Simulation summary

Crystal  Case  Method  Zero-point correction to the activation barrier (from the adsorbed state) [eV]  Zero-point correction to the transition-state energy (relative to the separated reactants) [eV]  Zero-point correction to the adsorption energy before reaction [eV]  Zero-point correction to the reaction energy (from the separated reactants to the product) [eV]
H-terminated Si(111) with one H per top-layer Si atom  etch step (*Si)3SiH + HF(g) → (*Si)2SiHF + *SiH (HF breaking the Si-Si back bond), cell area 1.15 nm²  r²SCAN+rVV10  -0.12  -0.07  0.04  0.04